{"formula": "interstitial O near the interface of amorphous HfO2 on amorphous InGaZnO4", "case": "5.5 Å into the amorphous HfO2 from interface 2, bonded to 2 Hf + 1 O at charge +2, bonded to 3 Hf at charge -2, Fermi level at the VBM of amorphous InGaZnO4, against O2 molecules", "xc": "r2SCAN", "remark": "one site in one model; its depth differs with its charge; not checked against measurements", "formation energy for a defect charge of +1 [eV]": 0.30, "formation energy for a defect charge of -1 [eV]": 1.95}
{"formula": "adsorbed Al(CH₃)₃ on Rh(211) with preadsorbed Al at 5.6 atoms/nm²", "case": "periodic surface cell of 1.07 square nanometres", "xc": "r²SCAN+rVV10//rev-vdW-DF2", "remark": "the same calculation in rev-vdW-DF2 missed its lab check on clean surfaces; a pose with a barely broken bond is lower; an adsorbed state may be short-lived; it may split as it lands; the slab's lower magnetic state isn't used", "Ead (negative = bound) [eV]": -1.84, "ΔΔE_ads vs. clean surface (positive = weaker binding) [eV]": 1.00}
{"formula": "charge-compensated Sc-doped tetragonal ZrO₂ (P42/nmc) with Sc on 12.5% of cation sites and vacancies on 3.12% of O sites", "case": "epitaxial constraint: polar phase (001), biaxial strain 0%, orientation of lowest energy for this phase, 1 SQS, Zr₂₈Sc₄O₆₂", "xc": "PBEsol", "remark": "not checked against measurements", "pseudocubic short-axis length [Å]": 5.053, "intermediate axis length of the pseudocubic unit cell [Å]": 5.066, "largest pseudocubic lattice parameter [Å]": 5.218}
{"formula": "Cu substituting for In, with H added, near the a-HfO₂/a-In₂O₃ interface", "case": "3.2 Å into the a-In₂O₃ from interface 1", "xc": "HSE06", "remark": "one site in one model; includes a wider rearrangement of the stack; not checked against measurements", "binding energy of H relative to a free H atom (positive if bound), charge state +4 before and after binding [eV]": 5.27, "H binding energy with EF at the valence band edge of a-In₂O₃ (free-atom reference, positive = bound) [eV]": 5.27}
{"formula": "amorphous mixed oxide of indium, gallium and zinc in the atomic proportions 1:1:4", "case": "Zn atom (neighbours O at 1.88, 2.01 and 2.02 Å; H at 1.63 Å; nearest metal Zn at 2.72 Å; 1.63 Å from the defect) at an O vacancy with one H 3.4 Å away (charge -1; as H on metal; the missing O was bonded to 1 Ga and 2 Zn; the metals nearest to the vacant site are Zn at 1.6 Å, Zn at 1.7 Å, Zn at 2.1 Å, Zn at 2.2 Å and Zn at 3.3 Å)", "xc": "HSE06 on r²SCAN geometries", "remark": "such values missed their lab check; a learned potential made the glass; it may ionize in a larger cell; metals trap two of the electrons, and in HSE06 such forms are almost never as stable as charge +1; includes a lasting rearrangement of the glass", "⁶⁷Zn NQCC (C_Q) [MHz]": 18.5, "electric field gradient asymmetry parameter": 0.80}
{"formula": "SiC", "sg": "P6₃mc", "case": "W on Si's site at the Si core of the basal 30° Shockley partial, 4H polytype, Burgers vector 1/3⟨1-100⟩, line along ⟨11-20⟩, glide plane (0001), core structure: glide set, with its core atoms paired along the line, one defect per 12.3 Å of line", "xc": "r2SCAN", "shortest bond length of W at the dislocation core in the +1 charge state [Å]": 2.01, "q_Löwdin(W) at the dislocation core, defect charge q = +1 [e]": 1.20, "Hirshfeld moment on the W atom at the dislocation core (q = +1) [μ_B]": 0.67, "distance of the lowest-energy site from the dislocation core centre, charge state +1 [Å]": 2.7, "ΔV/V (Voronoi) of its most favorable site in the clean core (q = +1) [%]": 4.3}
{"formula": "reaction CpRh(C2H4)2(g) + HBr(g) → Rh(C₂H₄)₂Br(g) + C5H6(g)", "xc": "transition-state theory with Eckart tunneling on ωB97M-V//ωB97X-D3(BJ)", "remark": "this method missed its lab check on rates", "high-pressure-limit log₁₀(reaction efficiency per collision) at 100 °C": -16.2, "high-pressure-limit log₁₀(reaction efficiency per collision) at 200 °C": -13.7, "high-pressure-limit log₁₀(reaction efficiency per collision) at 300 °C": -12.1, "high-pressure-limit log₁₀(reaction efficiency per collision) at 400 °C": -10.9}
{"formula": "formation of MoH(CH₂CHCHCH₂)₂I from Mo(CH₂CHCHCH₂)₂ and HI by gas-phase oxidative addition", "xc": "ωB97X-D3(BJ)", "remark": "a species has a lower, rearranged form", "Hirshfeld partial charge on Mo in the reaction product [e]": 0.48}
{"formula": "amorphous In-Ga-Zn oxide (In:Ga:Zn = 5:1:3)", "case": "In atom (bonded to 6 O; 3.00 Å from the defect) at an O vacancy holding one H (charge -1; as H on metal; the missing O was bonded to 1 In, 1 Ga and 1 Zn; nearest metals Zn at 1.5 Å, In at 2.1 Å, Ga at 2.5 Å, Zn at 3.3 Å and Zn at 3.4 Å)", "xc": "HSE06 on r²SCAN geometries", "remark": "such values missed their lab check, which had only other elements; a learned potential made the glass; it may ionize in a larger cell; metals trap two of the electrons, and in HSE06 such forms are almost never as stable as charge +1; the sign means little, as η is near 1", "nuclear quadrupole interaction constant C_Q(¹¹⁵In) [MHz]": 114}
{"formula": "bond-breaking step MoOCl₄* → MoOCl₃* + Cl* on chlorine-precovered molybdenum (321), 7.2 Cl nm⁻²", "case": "periodic surface cell of 1.11 square nanometres", "xc": "RPBE//rev-vdW-DF2", "remark": "the saddle has no imaginary mode on a rigid slab; the layer rearranges into a higher form than its reference, and a lower one may exist; any barrier to entering the layer is left out", "transition-state energy relative to the gas-phase reactant [eV]": 0.70}
{"formula": "free-standing TiO₂ in the rutile structure (P42/mnm, (110) slab, thickness = 6 cation layers)", "case": "2×1, no adsorbates, 1 Ta_Ti + 1 N_O / 38 Å², dopants in the outermost cation layer", "xc": "r²SCAN+rVV10", "remark": "not checked against measurements", "average bond-vector distortion on doping, cation layer 1 counted from the dopant side [Å]": 0.06, "average bond-vector distortion on doping, cation layer 2 counted from the dopant side [Å]": 0.08, "average bond-vector distortion on doping, cation layer 3 counted from the dopant side [Å]": 0.04, "average bond-vector distortion on doping, cation layer 4 counted from the dopant side [Å]": 0.02, "average bond-vector distortion on doping, cation layer 5 counted from the dopant side [Å]": 0.01, "average bond-vector distortion on doping, cation layer 6 counted from the dopant side [Å]": 0.00}
{"formula": "Pd substituted at the Ta position in non-crystalline Ru₃₇Ta₃₇N₂₆", "case": "averaged over sites", "xc": "r2SCAN", "remark": "not checked against measurements; a learned potential made the glass; only 2 sites gave a value; sites were chosen for an easy hop of the host's atom", "vacancy exchange barrier with a neighboring Ta vacancy [eV]": 1.18}
{"formula": "reaction Pt(MeCp)(CH2)(CH3)2* → Pt(MeCp)(CH3)2* + CH2* on Si-terminated PtSi(011) (axes b < a < c)", "xc": "rev-vdW-DF2", "remark": "this method missed its lab check", "activation barrier relative to the adsorbed reactant [eV]": 0.61}
{"formula": "Si2H6 adsorbed on Si-terminated tetragonal MoSi2(112) precovered with 9.7 CO per nm²", "case": "1.24 nm² cell", "xc": "rev-vdW-DF2", "remark": "the surface itself rearranges; the layer has a lower arrangement that the search missed; may include a further rebuilding of the surface", "longest Si–H bond in the adsorbed species [Å]": 1.51, "internal Si-Si bond length of the adsorbate [Å]": 2.35}
{"formula": "HfZrO4", "sg": "Pc", "case": "C on O's site, on the O site with 2 Hf + 2 Zr neighbours at a mean 2.19 Å, net spin 1 μB at charge +5 and 0 μB at charge +4", "xc": "HISS + one-dimensional multiphonon theory with HSE06 coupling", "remark": "it has rearranged away from the named sites; one charge is never the lowest (negative U); an unsure charge correction; a lower structure may be missing; other routes probably dominate; such values missed their lab check badly, and real capture can be far faster", "direct MPE electron capture cross section at 300 K (initial charge +5) [cm²]": 1.7e-24}
{"formula": "diamond-cubic Ge", "sg": "Fd-3m", "case": "Ru on Ge's site, at the measured lattice, charge -1, spin 1/2, about C3v symmetry, nucleus: Ge with 4 Ge at 2.44 to 2.45 Å, 8.08 Å from the atom with the most spin, mean of 3 alike", "xc": "DD-PBE0 on HSE06 geometries", "remark": "sensitive to the k-mesh", "atomic spin population (Voronoi partitioning) [electrons]": 0.008}
{"formula": "amorphous indium-gallium oxide (1:1 In:Ga)", "case": "Ga atom (bonded to 4 O; to 5 O without the defect; 3.67 Å from the defect) at an O vacancy holding one H (charge +1; as H on metal; the missing O was bonded to 3 In and 1 Ga; nearest metals In at 2.5 Å, In at 2.5 Å, In at 2.7 Å, Ga at 2.7 Å and In at 3.0 Å)", "xc": "r2SCAN", "remark": "such values missed their lab check; a learned potential made the glass; includes a lasting rearrangement of the glass; the sign means little, as η is near 1", "⁷¹Ga C_Q [MHz]": -16.1, "electric field gradient asymmetry parameter": 0.93}
{"formula": "the aqueous oxidation of the Si-H bond of SiH-H on an edge of a ten-atom cage cut from silicon and capped with H, as on a (100) face (a cluster model of silicon) by H2SO5", "case": "3 further explicit waters, etchant at 1 mol/L, its parts already together, one-step oxidation", "xc": "ωB97M-V/C-PCM//B3LYP-D4", "remark": "this method missed its lab check; probably too high, as this functional overestimates saddles with a long O-O bond", "Gibbs free energy of activation from the separated reactants, Si–O and H–O forming, Si–H and O–O breaking, H transferred, T = 25 °C [kJ/mol]": 152.1}
{"formula": "the reaction Cu(P(CH3)3)(Cp)* → Cu(P(CH3)3)* + (Cp)* on Al-terminated θ-CuAl2(001) precovered with 16.4 H per nm²", "case": "1.83 nm² cell", "xc": "RPBE//rev-vdW-DF2", "remark": "the saddle has no imaginary mode on a rigid slab; the surface itself rearranges; may include a further rebuilding of the surface; the top lies below the separated reactants or products", "change in transition-state energy from the clean surface, with both energies relative to the gas [eV]": 0.89}
{"formula": "p(2×2) asymmetric-dimer phase of clean Si₀.₅Ge₀.₅(100)", "case": "B atom (in BF2; bonded to 2 F, and to Ge of the surface) of reacted BF3 (split into BF2 (on Ge) and F (on Si)), coverage = 0.82/nm2", "xc": "r²SCAN ΔSCF on r²SCAN+rVV10 geometries", "remark": "not checked against measurements; one random arrangement of the alloy; other products may be lower; less sure, as electrons probably drifted into a level that the hole pulls down", "ΔEB(B 1s) relative to B bound to 3 F in BF₃(g) [eV]": -5.39, "screening term in ΔEB(B 1s) relative to B bound to 3 F in BF₃(g) [eV]": -4.35}
{"formula": "gas-phase ion-pair formation e⁻ + Mg(EtCp)(OH) → Mg(EtCp)⁺ + OH⁻ + e⁻", "xc": "ωB97M-V//ωB97X-D3(BJ)", "remark": "not checked against measurements", "thermodynamic energy threshold E_thr at 0 K [eV]": 9.31}
{"formula": "Th diffusion along the coincidence interface of Ir(111) with Al-terminated α-Al₂O₃(0001)", "case": "coincidence-site match of 3:1 surface cells, θ = 30°, Al₂O₃ strain -1.1%, -1.1%", "xc": "PBEsol", "remark": "the same calculation in r2SCAN missed its lab check; an idealized interface; the cell's two interfaces act on each other across the thin layer", "Th_Ir–V_Ir pair migration barrier along [-101] [eV]": 3.18, "Th_Ir–V_Ir pair migration barrier along [1-21] [eV]": 3.18}
{"formula": "m-phase HfO₂ (P21/c) containing scandium at 9.38% and vanadium at 9.38% of all cations", "case": "zero pressure, one Hf₂₆Sc₃V₃O₆₄ SQS", "xc": "r²SCAN+rVV10", "average effective coordination number of O": 3.1, "mean O bond length [Å]": 2.073}
{"formula": "amorphous gallium-zinc oxide (2:1 Ga:Zn)", "case": "Ga atom (bonded to 4 O; 3.79 Å from the defect) at an O vacancy with one H 2.2 Å away (charge -1; as H on metal; the missing O was bonded to 2 Ga and 1 Zn; the metals nearest to the vacant site are Ga at 1.2 Å, Zn at 1.9 Å, Ga at 2.4 Å, Ga at 2.7 Å and Zn at 3.1 Å)", "xc": "LAK on r²SCAN geometries", "remark": "such values missed their lab check; a learned potential made the glass; metals trap two of the electrons", "⁷¹Ga C_Q [MHz]": 19.4}
{"formula": "Nb segregant at the coincidence interface between Rh(111) and β-Si₃N₄(0001)", "case": "substituting at the Rh site of greatest compression, areal density one solute per 1.56 nm², 25:3 cell matching, rotation angle 30°, Si₃N₄ in-plane strains of 2% and 2%", "xc": "r2SCAN", "remark": "not checked against measurements; an idealized interface, with no sites tried inside the Si3N4", "segregation energy from substitutional solution in bulk rhodium (negative when the solute is bound) [eV]": -0.11}
{"formula": "gaseous Ru(OH)", "case": "name: hydroxoruthenium", "xc": "binary-encounter-Bethe (BEB) theory on G0W0 levels//ωB97X-D3(BJ)", "remark": "not checked against measurements", "peak total electron-impact ionisation cross-section [Å²]": 10.1, "electron energy E_max at peak ionization cross section [eV]": 72}
{"formula": "amorphous mixed oxide of indium, gallium and zinc in the atomic proportions 1:3:2", "case": "Ga atom (bonded to 4 O; to 5 O without the defect; 2.03 Å from the defect) at an O vacancy (charge 0; the missing O was bonded to 1 In, 2 Ga and 1 Zn; nearest metals In at 1.6 Å, Ga at 2.0 Å, Zn at 2.1 Å, Ga at 2.2 Å and Zn at 3.6 Å)", "xc": "r2SCAN", "remark": "such values missed their lab check; a learned potential made the glass", "⁷¹Ga C_Q [MHz]": -15.0, "electric field gradient asymmetry parameter": 0.72}
{"formula": "pristine (001) facet of C54-type TiSi₂", "case": "surface Ti atom (bonded to 8 Si, and to Si and Br of the adsorbate; level with the adsorbate-free surface's top heavy atom; one of 2 alike) beside reacted SiBr4 (split into Br2Si (on Si and Ti) and 2 × Br (on Ti)), coverage = 0.64/nm2", "xc": "r²SCAN ΔSCF on r²SCAN+rVV10 geometries", "remark": "its lab check passed, but had no case like this; the thin slab distorts; the surface is metastable, as it has a lower form; other products may be lower", "Ti 2p3/2 binding energy shift relative to the substrate peak [eV]": 0.42, "initial-state component of the Ti 2p3/2 binding energy shift with respect to the substrate line [eV]": 0.83, "final-state contribution to the Ti 2p3/2 core-level shift relative to the substrate peak [eV]": -0.41}
{"formula": "HfO₂ in the polar orthorhombic Pca2_1 structure with Se substituted on 1.56% of the anion sites", "case": "fully relaxed Hf₃₂O₆₃Se supercell", "xc": "LDA", "remark": "not checked against measurements", "bulk modulus (Voigt–Reuss–Hill average) [GPa]": 231, "VRH shear modulus [GPa]": 114}
{"formula": "amorphous mixed oxide of indium, gallium and zinc in the atomic proportions 2:1:2", "case": "In atom (bonded to 6 O; to 5 O without the defect; 3.75 Å from the defect) at interstitial H (charge -1; as H on metal; nearest metals Zn at 1.7 Å, Zn at 1.7 Å, In at 3.2 Å, In at 3.2 Å and Zn at 3.5 Å)", "xc": "r2SCAN", "remark": "such values missed their lab check, which had only other elements; a learned potential made the glass; usually not the lowest form at this charge", "nuclear quadrupole interaction constant C_Q(¹¹⁵In) [MHz]": -239, "electric field gradient asymmetry parameter": 0.82}
{"formula": "IrO₂", "sg": "P4₂/mnm", "case": "dissolved Hf, element-rich limits at μi = μi(pure element) or where a vacancy formation energy reaches zero, other compounds neglected", "xc": "PBEsol on r²SCAN geometries", "remark": "the same calculation in r2SCAN missed its lab check; this route is in doubt", "equilibrium activation energy Q for diffusion via Ir vacancies in the Ir-rich limit, measured from its lowest-energy site [eV]": 7.64, "equilibrium activation energy Q for diffusion via Ir vacancies in the O-rich limit, measured from its lowest-energy site [eV]": 4.98}
{"formula": "the reaction CoCp(CO)2* → Co(cyclo[CCHCHCHCH])(CO)2* + H* on Co/Si-terminated CoSi(100) precovered with 15.4 H per nm²", "case": "1.56 nm² cell", "xc": "harmonic transition-state theory on rev-vdW-DF2", "remark": "this method missed its lab check on clean surfaces' barriers; the barrier may be too high, as the path starts above the reactants' lowest state; may be too fast, as any rise to the separated fragments isn't counted", "decadic logarithm of the forward rate coefficient in s⁻¹ at 200 °C": 7.2, "decadic logarithm of the forward rate coefficient in s⁻¹ at 300 °C": 8.2, "decadic logarithm of the forward rate coefficient in s⁻¹ at 400 °C": 8.8, "log₁₀ of the reaction probability per gas-surface collision at 300 °C, without blocking by the layer": 0.0}